According to r2SCAN, rhombohedral Fe3Ni5 in R-3m has a density of states within about 0.2 eV of the Fermi level of 0.826 states/eV per atom, a spin polarisation near the Fermi level of -66.53 % and a largest spin moment on one atom of 2.922 μB. At the PBEsol level, tetragonal WCu3 in I4/mmm shows a density of states within about 0.4 eV of the Fermi level of 0.617 states/eV per atom.